Calculations on N substituting for O (next to 2 Zr) in Pb2ZrTiO6 (Pm) (1 in 18) with GGA-PBE yield a lattice parameter a of 4.272 Å, a b-axis lattice constant of 8.018 Å, a c of 4.192 Å, an average of the 2 shortest interatomic distances from the doping site of 2.229 Å and a relative change in mean atomic volume of 0.053 %.

With GGA-PBEsol, we obtain for V_Na^× in ordered Na0.5Li0.5AuGe (Imm2) (calculated in a cell of 24 atoms) an average nearest-neighbor outward relaxation at the defect site of -0.038 Å and a largest host-atom relaxation distance of 0.101 Å.

With GGA-PBEsol, we obtain for the Ir6Ru(100) surface (C2/m) (8.5 Å slab) an average nearest-neighbor distance of 2.608 Å, a film thickness t from the outermost nuclear positions of 7.508 Å and a shortest interatomic distance of 2.552 Å.

With PET-OMat-S (machine-learned potential), we obtain for the ordered GeS0.2Te0.8(010) surface (Cm) (6.1 Å slab) a surface energy per unit area of 0.34 J m⁻².